First-principles data

When HfGeTiSiO8 (I-4m2, tetragonal) is calculated with PBEsol, the computed energy gap is 1.1 eV. When a (11-20) film of CdHgS2 (about 8 Å thick) is calculated with revPBE, the computed energy gap is 1.4 eV. We ran LDA on the (110) Li2SiO3 surface (Cmc21, orthorhombic) (4.6 Å film) and found that its computed energy gap is 4.1 eV. When AlNi2Y2 (Immm, orthorhombic) is calculated with AM05, the computed energy gap is 0.0 eV.